Calculated properties

Within HSE06, Li2GeSe3 (Cmc21) is found to have a net moment of 0.00 μB/atom.
Ag3PS4 (Pmn21) was studied in HSE06, where its net moment equals 0.00 μB/atom.
ordered In0.5Ga0.5S (P63mc) was studied in r2SCAN, where its net moment equals 0.00 μB/atom.
Pb2(CO3)(SeO3) (R3m) was studied in r2SCAN+rVV10, where its net moment equals 0.00 μB/atom.
PdTa2Se6 (C2/m) was studied in r2SCAN+rVV10, where its net moment equals 0.00 μB/atom.
Within PBE, BeV2O6 (C222) is found to have a net moment of 0.00 μB/atom.
Within r2SCAN, Ti2TaH2 (I4/mmm) is found to have a net moment of 0.00 μB/atom.
Within r2SCAN+rVV10, ordered As2Te1.5S1.5 (P21/m) is found to have a net moment of 0.00 μB/atom.